Compound; Space group; Theory; Energy of formation [eV/atom]
KBa2Nb3O9; P-3m1; PBEsol; -2.92
orthorhombic Co₉Cu; Amm2; PBE; 0.04